Formula  Functional  Remark  Formation energy relative to SiH4(g) and H2(g) [eV]
SiH3 adsorbed on Si-terminated C49-TiSi2(021) (axes a < c < b)  rev-vdW-DF2  this method missed its lab check  -0.96